Calculated properties

Q: What does TASK give for an O vacancy near the interface of monoclinic ZrO2(001) on amorphous SiO2 (5.9 Å into the monoclinic ZrO2 from interface 1, at a site bonded to 3 Zr) (remark: one site in one model; one charge is only metastable; the same calculation in HSE06 missed its lab check)?
A: The transition level above valence band of monoclinic ZrO2 (-1/-2) is 4.92 eV.

Task: estimate the GGA-PBEsol result for the band of the Si-H stretch of SiH bonded to three Si (3 modes per cell) at the reacting site after the step N-H* + HfCl4 → N-HfCl3* + HCl on Si(100)-(2×1), with one NH2 and one H on each dimer, and every NH2 on the same side of the row (1.2 nm² cell) (remark: not checked against measurements; the product may have lower forms; rough, from few k-points).
Answer: infrared intensity (per cell, summed over both in-plane directions) 54 km/mol

Task: estimate the rev-vdW-DF2 result for an ordered monolayer of the sulfonic acid C10H5F17O3S (R-SO3H → RSO3* + H*, R = 1H,1H,2H,2H-perfluorodecyl, H* on a surface anion) on pristine α-Al2O3(0001) (grafting density 2.56 molecules/nm², 1 per simulation cell).
Answer: number of gauche bonds in the tails 0 per cell, mean number of bonds to the surface 2 per molecule and mean bond length from the molecule's O to the surface's Al 1.88 Å

Q: What does optB88-vdW//rev-vdW-DF2 give for the reaction Mo(acac)* + O* → Mo(CH3C(O)CHC(CH2)O)* + OH* on Mo(111) (acac: acetylacetonate) (remark: the same calculation in rev-vdW-DF2 missed its lab check)?
A: The activation barrier from the separately adsorbed reactants is 0.82 eV.

Q: What does GGA-PBEsol give for wurtzite GaN alloyed with Lu at 8.33% of the cation sites ((0001) thin film under 0% biaxial strain, one quasirandom Ga44Lu4N48 supercell, monodomain state) (remark: the same calculation in r2SCAN+rVV10 missed its lab check)?
A: The piezoelectric constant d33,f of a clamped film (along its normal) is 3.04 pm/V.

Q: What does DD-PBE0 on HSE06 geometries give for C on O's site next to a vacancy of O in β-Ga2O3 in C2/m (charge +1, spin 1/2, on the O site with 3 Ga at a mean 1.91 Å and the O site with 4 Ga at a mean 2.01 Å, about Cs symmetry, nucleus: Ga with 4 O at 1.82 to 1.86 Å, 4.47 Å from the atom with the most spin, mean of 2 alike) (remark: this charge is never the stable one)?
A: The quadrupole coupling eQVzz/h of ⁶⁹Ga is 16.4 MHz and the net spin on the atom (in its Voronoi cell) is 0.003 electrons.

Q: What does scalar-relativistic CCSD(T) give for an isolated neutral Y–Mo atom pair (lowest electronic state found, relative to the separated-atom limit) (remark: not checked against measurements; less sure, as one determinant describes the pair poorly)?
A: The interaction energy (2 Å apart) is -0.666 eV.

Task: estimate the r²SCAN result for (Mg, Ta)-codoped w-AlN with Mg on 16.7% and Ta on 8.33% of cation sites ((0001) thin film under -1% biaxial strain, one quasirandom Al36Mg8Ta4N48 supercell, monodomain state) (remark: not checked against measurements).
Answer: elastic constant C11 354 GPa, elastic constant C12 143 GPa, elastic constant C13 112 GPa, elastic constant C33 313 GPa and elastic constant C44 100 GPa

Q: What does r²SCAN + a Boltzmann size-effect model give for intermetallic Al8Mo3 in C2/m, monoclinic (single-crystalline, (111) top surface, I ∥ [1-10], specularity parameter p = 0 at all surfaces) (remark: not checked against measurements; its bulk resistivity comes from a calculation that missed its lab check; it has a gap in HSE06, so may be no metal)?
A: The thin-film resistivity at 295 K (5 nm thick) is 508 μΩ cm, the thin-film resistivity at 295 K (10 nm thick) is 380 μΩ cm and the thin-film resistivity at 295 K (20 nm thick) is 304 μΩ cm.

Task: estimate the PBEsol + Boltzmann transport result for face-centred cubic iridium (100) surface carrying one carbon adatom per surface cell (periodic surface cell of 118 Å²) (remark: the same calculation in r2SCAN missed its lab check).
Answer: diffuseness 1 - p of electron scattering (share of drift momentum lost, 0 if specular) 0.418, added resistivity times thickness per surface of a thick film 3.07 μΩ cm nm, diffuse-scattering cross-section per defect 18.4 Å² and rise in resistivity times thickness over the clean surface's, scaled to one defect per nm² 1.35 μΩ cm nm

Q: What does rev-vdW-DF2//r²SCAN+rVV10 give for the reaction MoO2Cl2 → MoO2Cl* + Cl* at a full inhibitor layer of ethanol (bound by EtOH → C2H5O* + ½ H2; 5.7 per nm²), less one molecule per cell, on clean Ru(0001) (surface cell area 1.57 nm²) (remark: not checked against measurements; the inhibitors move aside, over an unknown barrier; the top may be a constrained point on the way into the layer)?
A: The transition-state energy (relative to the separated reactants) is -0.24 eV.

Task: estimate the HSE06+rVV10 on r²SCAN+rVV10 geometries result for one W atom on free-standing monolayer 1H-WSe2 with a vacancy of one W and three of its Se neighbours (cut from the upper face) (remark: not checked against measurements; a trap on the path costs more to leave; from below, a trap on the path costs more to leave; leaving the opening costs more).
Answer: barrier to pass through the sheet from where it lands (from above) 1.02 eV and barrier to pass through the sheet from where it lands (from below) 0.19 eV

Q: What does ωB97X-D3(BJ) give for gaseous C6H6 (name: benzene)?
A: The zero-point energy is 2.755 eV.

Q: What does PBEsol on r²SCAN geometries give for an extra La atom in amorphous Si3N4 (mean over cells' lowest sites) (remark: not checked against measurements; a learned potential made the glass; the guest binds to a flaw of the glass in some cells; a charge between them is left out, as it didn't stay on the guest)?
A: The transition level above valence band (+3/+1) is 0.78 eV.

Q: What does r²SCAN-D4//ωB97X-D3(BJ) give for the reaction CH2F(g) → CH2(g) + F(g) (remark: not checked against measurements)?
A: The bond dissociation energy at 0 K is 5.08 eV.

Task: estimate the r²SCAN on HSE06 geometries result for the H–H complex (H_i–H_i) in α-quartz silicon dioxide in P3221, trigonal (charge -1, spin 1/2, about C2 symmetry, nucleus: Si with 2 H at 1.63 Å and 4 O at 1.68 to 1.73 Å, 1.63 Å from the atom with the most spin) (remark: this charge is never the stable one; the isotropic part lacks core polarization).
Answer: isotropic ²⁹Si hyperfine coupling a 56.3 MHz and axial ²⁹Si hyperfine coupling b (A∥ = a + 2b) -12.2 MHz